Calculated properties

According to LDA (VWN), In4GaB2P7 (Imm2) (+3% biaxial strain in the (010) plane) has a calculated electronic band gap of 0.29 eV.